Simulation summary

Sc4IrZnGa2 intermetallic (R-3m)
functional: r²SCAN
plasma frequency: 3.22 eV
r.m.s. Fermi speed: 4.17 ×10⁵ m/s
ρλ: 20.7 ×10⁻¹⁶ Ω m²
lowest plasma frequency ωp: 3.10 eV
highest plasma frequency ωp in any direction: 3.46 eV
resistivity–mean free path product along the best axis: 18.4 ×10⁻¹⁶ Ω m²

Y4Pd3Zn intermetallic (Pmm2)
functional: r²SCAN
plasma frequency: 3.31 eV
r.m.s. Fermi speed: 4.07 ×10⁵ m/s
ρλ: 20.3 ×10⁻¹⁶ Ω m²
lowest plasma frequency ωp: 2.43 eV
highest plasma frequency ωp in any direction: 3.77 eV
resistivity–mean free path product along the best axis: 15.9 ×10⁻¹⁶ Ω m²

Y2Pt3Zn intermetallic (P63/mmc)
functional: r²SCAN
plasma frequency: 4.06 eV
r.m.s. Fermi speed: 5.21 ×10⁵ m/s
ρλ: 16.3 ×10⁻¹⁶ Ω m²
lowest plasma frequency ωp: 3.26 eV
highest plasma frequency ωp in any direction: 5.30 eV
resistivity–mean free path product along the best axis: 10.2 ×10⁻¹⁶ Ω m²

Ti6MnIn2 (P-62m)
functional: r²SCAN
plasma frequency: 0.84 eV
r.m.s. Fermi speed: 1.36 ×10⁵ m/s
ρλ: 103 ×10⁻¹⁶ Ω m²
lowest plasma frequency ωp: 0.81 eV
highest plasma frequency ωp in any direction: 0.88 eV
resistivity–mean free path product along the best axis: 102 ×10⁻¹⁶ Ω m²

MnFeSi4 (P4/mmm)
functional: r²SCAN
plasma frequency: 2.09 eV
r.m.s. Fermi speed: 2.58 ×10⁵ m/s
ρλ: 38.2 ×10⁻¹⁶ Ω m²
lowest plasma frequency ωp: 1.75 eV
highest plasma frequency ωp in any direction: 2.24 eV
resistivity–mean free path product along the best axis: 32.3 ×10⁻¹⁶ Ω m²

AuAs3Te4 (I4/mmm)
functional: r2SCAN+rVV10
plasma frequency: 8.64 eV
r.m.s. Fermi speed: 12.6 ×10⁵ m/s
ρλ: 8.89 ×10⁻¹⁶ Ω m²
lowest plasma frequency ωp: 6.67 eV
highest plasma frequency ωp in any direction: 9.47 eV
resistivity–mean free path product along the best axis: 7.69 ×10⁻¹⁶ Ω m²

Zr5GeSb2 (I4/mcm)
functional: r²SCAN
plasma frequency: 2.77 eV
r.m.s. Fermi speed: 3.33 ×10⁵ m/s
ρλ: 23.1 ×10⁻¹⁶ Ω m²
lowest plasma frequency ωp: 2.15 eV
highest plasma frequency ωp in any direction: 3.71 eV
resistivity–mean free path product along the best axis: 14.2 ×10⁻¹⁶ Ω m²

Ti4CoNiP2 (Pm)
functional: r²SCAN
plasma frequency: 3.10 eV
r.m.s. Fermi speed: 2.89 ×10⁵ m/s
ρλ: 15.6 ×10⁻¹⁶ Ω m²
lowest plasma frequency ωp: 2.22 eV
highest plasma frequency ωp in any direction: 3.84 eV
resistivity–mean free path product along the best axis: 10.8 ×10⁻¹⁶ Ω m²

ZrTi2Ni9 intermetallic (R-3m)
functional: r²SCAN
plasma frequency: 1.99 eV
r.m.s. Fermi speed: 2.73 ×10⁵ m/s
ρλ: 47.3 ×10⁻¹⁶ Ω m²
lowest plasma frequency ωp: 1.89 eV
highest plasma frequency ωp in any direction: 2.17 eV
resistivity–mean free path product along the best axis: 31.9 ×10⁻¹⁶ Ω m²

SrCaRh4 (F-43m)
functional: r²SCAN
plasma frequency: 4.65 eV
r.m.s. Fermi speed: 3.49 ×10⁵ m/s
ρλ: 9.56 ×10⁻¹⁶ Ω m²

CaMgRh intermetallic (Pnma)
functional: r²SCAN
plasma frequency: 3.61 eV
r.m.s. Fermi speed: 5.39 ×10⁵ m/s
ρλ: 21.8 ×10⁻¹⁶ Ω m²
lowest plasma frequency ωp: 3.44 eV
highest plasma frequency ωp in any direction: 3.85 eV
resistivity–mean free path product along the best axis: 19.1 ×10⁻¹⁶ Ω m²

Ag4Au4In3 intermetallic (Immm)
functional: r²SCAN
plasma frequency: 7.21 eV
r.m.s. Fermi speed: 11.1 ×10⁵ m/s
ρλ: 11.1 ×10⁻¹⁶ Ω m²
lowest plasma frequency ωp: 6.37 eV
highest plasma frequency ωp in any direction: 7.65 eV
resistivity–mean free path product along the best axis: 9.87 ×10⁻¹⁶ Ω m²

Ba6NiAg3 intermetallic (P21/c)
functional: r²SCAN
plasma frequency: 1.74 eV
r.m.s. Fermi speed: 2.62 ×10⁵ m/s
ρλ: 45.8 ×10⁻¹⁶ Ω m²
lowest plasma frequency ωp: 1.46 eV
highest plasma frequency ωp in any direction: 1.97 eV
resistivity–mean free path product along the best axis: 37.8 ×10⁻¹⁶ Ω m²

Mg3Au2Zn3 (Cmcm)
functional: r²SCAN
plasma frequency: 5.75 eV
r.m.s. Fermi speed: 8.35 ×10⁵ m/s
ρλ: 13.9 ×10⁻¹⁶ Ω m²
lowest plasma frequency ωp: 5.39 eV
highest plasma frequency ωp in any direction: 6.38 eV
resistivity–mean free path product along the best axis: 12.4 ×10⁻¹⁶ Ω m²

Ca2Co2RhIr2B4 (Fmmm)
functional: r²SCAN
plasma frequency: 3.10 eV
r.m.s. Fermi speed: 3.41 ×10⁵ m/s
ρλ: 19.5 ×10⁻¹⁶ Ω m²
lowest plasma frequency ωp: 2.81 eV
highest plasma frequency ωp in any direction: 3.35 eV
resistivity–mean free path product along the best axis: 18.5 ×10⁻¹⁶ Ω m²

titanium tantalum selenide (TiTa3Se6) (P6322)
functional: r²SCAN
plasma frequency: 0.78 eV
r.m.s. Fermi speed: 1.77 ×10⁵ m/s
ρλ: 184 ×10⁻¹⁶ Ω m²
lowest plasma frequency ωp: 0.73 eV
highest plasma frequency ωp in any direction: 0.81 eV
resistivity–mean free path product along the best axis: 180 ×10⁻¹⁶ Ω m²